Compound, Symmetry, Theory, DOS near E_F (about ±0.2 eV) [states/eV per atom]
NbIr5, Cmmm, r2SCAN+rVV10, 0.561